DFT results

DFT-PBEsol run on SnSiGe2 in R3m, neutral point defect F_i, 32-atom cell, from the pure elements finished: ΔEf = -2.10 eV
HSE06@PBE run on PbCdSe2 in Pmn21, (100) surface, 6.1 Å film finished: calculated band gap Eg = 1.33 eV
DFT-PBE run on AlIn2As3 in P3m1, (11-20) surface plane, 8.5 Å film finished: ionization potential = 5.07 eV
DFT-PBEsol run on L1₁-ordered CuPt, neutral point defect V_Cu, 32-atom cell, Cu-rich finished: ΔEf = 1.32 eV
DFT-PBE run on Y3C2I in P-3m1, (11-20) surface, 7.5 Å film finished: mean nearest-neighbour (NN) spacing = 2.458 Å, film thickness measured between the outermost atomic centers = 6.633 Å, shortest nearest-neighbor distance = 2.223 Å
DFT-PBEsol run on Al3GaP3As in Cm, neutral point defect V_Al (next to 2 As and 2 P), under -1% of biaxial strain in the (001) plane (on the ordered crystal's own axes), 32-atom cell finished: mean outward relaxation of the nearest neighbours around the defect = -0.283 Å, displacement d_max of the most displaced host atom = 0.452 Å
DFT-PBEsol run on L12 Ni3Mn finished: E_form = -0.09 eV/atom
EAM (force field) run on NiFe in P4mm, (110) surface, 7.1 Å film finished: surface formation energy = 1.69 J m⁻²
PW91 run on Rh in Fm-3m, (111) surface plane, 6.5 Å film finished: E_vac − EF = 5.09 eV; vs lab value: work function 5.2 eV (single crystal, (111) face)
DFT-PBE run on K2ClI in P4/mmm finished: average volume per atom = 40.3 Å3/atom
DFT (LDA) run on LaMn2Ge in R-3m finished: average volume per atom = 18.2 Å3/atom
DFT-PBE run on GaAlNAs in P3m1, (11-20) surface, 9.0 Å film finished: electron affinity = 4.62 eV